Computed values

Nb3MoC2N2 in Pmm2 by r²SCAN -> ρ 8.107 g cm⁻³, mean nearest-neighbour distance 2.154 Å, a-axis length 3.147 Å, unit-cell parameter b 4.386 Å, lattice parameter c 6.331 Å, average Mo-site bond length (6 nearest neighbors) 2.242 Å